Calculated properties

an adlayer of EtCp on Al-terminated NiAl(100) (1.49 nm² surface supercell) was studied in optB88-vdW//rev-vdW-DF2 (remark: not checked against measurements; a forced packing, past saturation), where its adlayer formation energy per adsorbate at 5.4/nm², with gaseous CH4 and H2 as reference states equals 6.61 eV.

layer of F adatoms on the (100) surface of Ir (1.19 nm² surface supercell) was studied in rev-vdW-DF2 (remark: a forced packing, past saturation), where its mean formation energy per adsorbate at 23.5 per nm², against F2(g) equals -1.32 eV.

NH2/η2-CuAl(001) (Al/Cu-terminated, b < c < a setting) (1.23 nm² surface supercell) was studied in r2SCAN+rVV10//rev-vdW-DF2 (remark: not checked against measurements; at best metastable in rev-vdW-DF2; may be far too high, as forms that rebuild the surface were set aside), where its adlayer formation energy per adsorbate at 12.2/nm², with gaseous NH3 and H2 as reference states equals -0.49 eV.

Within optB88-vdW//rev-vdW-DF2, an adlayer of Cp on Al/Cu-terminated θ-CuAl2(101) (1.88 nm² surface supercell) (remark: not checked against measurements; the surface itself rearranges) is found to have an adlayer formation energy per adsorbate at 3.7/nm², with gaseous CH4 and H2 as reference states of 5.39 eV.

an adlayer of Cp on Al-terminated Ni2Al3(10-11) (1.21 nm² cell) was studied in rev-vdW-DF2 (remark: not checked against measurements; a forced packing, past saturation), where its adlayer formation energy per adsorbate at 5.8/nm², with gaseous CH4 and H2 as reference states equals 6.00 eV.

Within r2SCAN+rVV10//rev-vdW-DF2, an adlayer of acac on Pt(111) (1.69 nm² cell, acac: acetylacetonate) (remark: not checked against measurements) is found to have an average formation energy ΔE_form per adsorbed species at 4.1 adsorbates/nm², with gaseous CH4, H2O and H2 as references of 5.80 eV and an average formation energy ΔE_form per adsorbed species at 5.3 adsorbates/nm², with gaseous CH4, H2O and H2 as references of 6.27 eV.

Within optB88-vdW//rev-vdW-DF2, CN adlayer on Al-terminated D0_23 ZrAl3(110) (1.47 nm² surface supercell) (remark: not checked against measurements; the surface itself rearranges; at best metastable in rev-vdW-DF2; may be far too high, as forms that rebuild the surface were set aside) is found to have an average formation energy ΔE_form per adsorbed species at 10.2 adsorbates/nm², with gaseous CH4, NH3 and H2 as references of 2.00 eV.

Within RPBE//rev-vdW-DF2, an adlayer of RhCp on Rh(100) (1.82 nm² surface supercell) (remark: not checked against measurements) is found to have an average formation energy per adsorbate at a coverage of 0.6 nm⁻², relative to bulk Rh and gas-phase CH4 and H2 of 6.27 eV, an average formation energy per adsorbate at a coverage of 1.1 nm⁻², relative to bulk Rh and gas-phase CH4 and H2 of 5.65 eV, an average formation energy per adsorbate at a coverage of 1.7 nm⁻², relative to bulk Rh and gas-phase CH4 and H2 of 6.14 eV, an average formation energy per adsorbate at a coverage of 2.8 nm⁻², relative to bulk Rh and gas-phase CH4 and H2 of 5.85 eV, an average formation energy per adsorbate at a coverage of 3.3 nm⁻², relative to bulk Rh and gas-phase CH4 and H2 of 6.26 eV and an average formation energy per adsorbate at a coverage of 3.9 nm⁻², relative to bulk Rh and gas-phase CH4 and H2 of 6.49 eV.